Sc10Ga3As3 in No. 189 by r²SCAN => a 7.933 angstrom, length of lattice vector c 5.907 angstrom
MnRh5Se8 in No. 119 by GGA-PBEsol => a 7.219 angstrom, length of lattice vector c 10.30 angstrom
TaWN2 in P3m1, Se substituting for N (next to 4 W), 6.25% Se by r²SCAN (remark: doubtful: the cells may differ in a second way, such as a distortion that only some of them made, so their differences needn't come from the stated change) => a 3.283 angstrom, length of lattice vector c 11.09 angstrom, mean dopant–neighbour distance over the 4 closest atoms 2.622 angstrom, volume change per atom 4.607 %
CaCu2AlS4 in No. 121 by r²SCAN => a 6.311 angstrom, length of lattice vector c 7.544 angstrom
ordered CaZn0.75Cd0.25 in No. 69 by r²SCAN => a 7.494 angstrom, lattice constant b 7.294 angstrom, length of lattice vector c 14.81 angstrom, calculated density 3.848 g/cc, average distance from each atom to its closest neighbor 3.186 angstrom, average distance from Cd to its 8 nearest neighbors 3.230 angstrom
BaNiO3 in No. 186, substitutional Si impurity at the Ni site (Si_{Ni}), 1 of 6 replaced by GGA-PBEsol => a 5.594 angstrom, length of lattice vector c 4.768 angstrom, mean dopant–neighbour distance over the 6 closest atoms 1.796 angstrom, volume change per atom -0.251 %
Sr2CaPt7Al2 in No. 166, substitutional Pb impurity at the Al site (Pb_{Al}), 25% Pb-doped by r²SCAN => a 5.622 angstrom, length of lattice vector c 25.57 angstrom, mean dopant–neighbour distance over the 6 closest atoms 2.679 angstrom, volume change per atom 2.754 %
4H-AgI by HSE06+D3 => a 4.563 angstrom, length of lattice vector c 14.76 angstrom, calculated density 5.859 g/cc, average distance from each atom to its closest neighbor 2.865 angstrom, average layer spacing d_avg 7.381 angstrom; vs experimental value: AgI (iodyrite, P63mc): density = 5.7 g/cm³ (calculated from X-ray cell)